First-principles data

Compound & Space group & Theory & Result \\
\hline
La6Mg5In & #65 & DFT (r2SCAN) & single-crystal elastic constant C44 36.5 GPa; single-crystal elastic constant C55 36.5 GPa; single-crystal elastic constant C66 8.6 GPa \\
C20H20Cl2N4PtS4 & #2 & r²SCAN+rVV10 & single-crystal elastic constant C44 6.4 GPa; single-crystal elastic constant C55 1.5 GPa; single-crystal elastic constant C66 5.8 GPa; single-crystal elastic constant C14 1.5 GPa; single-crystal elastic constant C15 -1.3 GPa; single-crystal elastic constant C16 3.3 GPa \\
CrO & #66 & r²SCAN+U & single-crystal elastic constant C44 34.4 GPa; single-crystal elastic constant C55 17.8 GPa; single-crystal elastic constant C66 94.0 GPa \\
Y8Cu2S & #12 & DFT (r2SCAN) & single-crystal elastic constant C46 -4.5 GPa \\